First-principles data

Task: estimate the r2SCAN result for rhombohedral SrSnO₃ [R3̄c].
Answer: calculated density 6.37 g/cm^3, energy above the lowest-energy combination of other phases -35 meV per atom and cohesion energy 5.19 eV atom⁻¹
As measured, SrSnO3 (perovskite, Pnma) has a density of 6.434 g/cm³ (from unit-cell volume).

Task: estimate the an independent-particle absorption spectrum (r²SCAN+rVV10, shifted to HSE06's gap) result for Nb3TeCl7 [P-3m1].
Answer: Δn(589 nm) 0.050, optical constant n at 589 nm 2.43 and calculated absorption onset relative to the band gap 0.02 eV

Task: estimate the optB86b-vdW result for orthorhombic InOBr [Pmmn].
Answer: calculated density 5.39 g/cm^3 and energy above the lowest-energy combination of other phases 0 meV per atom

Task: estimate the PBE result for cubic WCrMnAl [F4̄3m].
Answer: maximum atomic magnetic moment μ_max 1.24 Bohr magnetons, saturation magnetization 0.44 T, abs(P(EF)) 94 % and FM stabilisation energy against the most favourable competing order 48 meV per magnetic atom